Computed values

WCo (Pmma), +1.5% (001) biaxial strain by HSE06 -> atomic volume 12.9 Å^3/atom
AlPOTe2Se (P1) by r2SCAN (remark: doubtful) -> average electronic part of the relative permittivity 6.095, orientationally averaged refractive index in the long-wavelength limit 2.469
SrCaO2 (R-3m) by PBEsol -> electron effective mass 0.52 m_e
InGa3Al2P4As2 (Cm) by SevenNet-l3i5+D3(BJ) (machine-learned potential) -> enthalpy of formation -0.39 eV per atom
PdCuAsSe (P4/nmm) by LDA -> atomic volume 21.0 Å^3/atom
RbNa2H2F (I4/mmm) by rSCAN -> electron effective mass 1.14 m_e
NaAgTe (P6_3/mmc) by SevenNet-0 (machine-learned potential) -> enthalpy of formation -0.55 eV per atom
TaNbF8 (Cmmm) by LDA -> VRH shear modulus G 45.56 GPa, VRH-averaged elastic modulus E 113.6 GPa, highest zone-center phonon frequency of the computed cell 644.5 1/cm, excess enthalpy over a mechanical mixture of I4/mmm NbF4 and I4/mmm TaF4 -14.58 meV/atom, Hill-averaged Poisson ratio 0.246
Sn2MgO2Cl2 (C2/m) by HSE06 -> calculated minimum vertical band gap 3.393 eV
LuFCl2 (C2/c) by HSE06 -> calculated electronic band gap 6.42 eV
MgSr2Zn (Fm-3m) by HISS -> calculated electronic band gap 0.00 eV
rhombohedral BaTiO3 (R3m), -1.6% biaxial strain in the (11-20) plane by PBEsol -> static ε_r 272.5; vs experimental value: unstrained BaTiO3 (trigonal perovskite, R3m): static permittivity 500 (173 to 203 K, approximate, below 100 MHz)
Ni8Sn (I4/mmm), +3% biaxial strain in the (001) plane, other dimensions held by SevenNet-l3i5 (machine-learned potential) -> strain energy E_s 22.90 meV/atom, average in-plane stress (σ_xx + σ_yy)/2 (tensile > 0) 9.601 GPa
scandium aluminate (ScAlO3) (P2_1/m) by PBEsol -> enthalpy of formation -3.33 eV per atom
Cs2NaHgF6 (Fm-3m), at 4 GPa by r2SCAN -> a-axis length 8.736 Å, crystallographic density D_x 6.012 g/cm3, nearest-neighbor distance averaged over all atoms 2.353 Å, mean Hg-site bond distance (CN = 6) 2.164 Å
RbSc2Cl7 (Cmmm), -1.5% biaxial strain in the (001) plane by r2SCAN -> static ε_r 11.8
GaAl3N3As (Amm2) by PET-OMat-S (machine-learned potential) -> atomic volume 13.4 Å^3/atom
calcium selenogallate (CaGa2Se4) (P-42m) by PBEsol -> calculated electronic band gap 0.94 eV
PtAlF6 (C2/m) by HSE06 -> calculated electronic band gap 0.00 eV
NiO (R-3m), -1% uniaxial strain along [1-100] by PBEsol -> magnetic moment per atom 0.00 Bohr magnetons per atom
SnCuS2 (Pmna) by PET-OMAD-S (machine-learned potential) -> atomic volume 19.4 Å^3/atom
HfZrN2 (P-3m1) by HISS -> calculated electronic band gap 0.00 eV
ScIn2N3 (Imm2) by PET-OMAD-S (machine-learned potential) (remark: without LO-TO splitting) -> top zone-centre optical mode 577 1/cm
Ga3B2P3Sb2 (R3m), +1% biaxial strain in the (0001) plane, other dimensions held by r2SCAN -> nearest-neighbor distance averaged over all atoms 2.267 Å, shortest B–neighbor distance in the first coordination shell 1.974 Å, distance from B to its farthest first-shell neighbor 2.284 Å
TaRhP (P-62m) by HSE06 -> average DOS within approximately ±0.2 eV of the Fermi level 0.368 states/eV per atom
aluminum monotelluride (AlTe) (P-3m1) by HSE06+D3 -> crystallographic density D_x 4.032 g/cm3, nearest-neighbor distance averaged over all atoms 2.607 Å, a-axis length 4.089 Å, c-axis lattice parameter 8.792 Å, mean first-shell distance at the Al site 2.544 Å
Ti4AuIn3 (P4/mmm), on the lattice of Zr4AuIn3 by HSE06 -> average DOS within approximately ±0.2 eV of the Fermi level 0.654 states/eV per atom
ZnCdHg3STe4 (Cm) by BLYP -> calculated electronic band gap 0.00 eV
Y6BiO12 (R-3) by MACE-MPA-0 (machine-learned potential) -> atomic volume 14.4 Å^3/atom
Li7O2Cl3 (I4/mmm), on the lattice of Li7O2Br3 by HSE06 -> calculated electronic band gap 5.93 eV
KNa2Au3P2 (R-3m) by r2SCAN+SOC -> hole effective mass (harmonic mean over directions) 0.168 m_e
PbBi2SnO6 (R3) by MACE-MPA-0 (machine-learned potential) -> lowest zone-center optical phonon frequency (negative if imaginary) 64.31 1/cm